Simulation summary

We ran HSE06 on Ag₆NbVO₈ (space group #5) and found that its theoretical energy gap is 2.03 eV.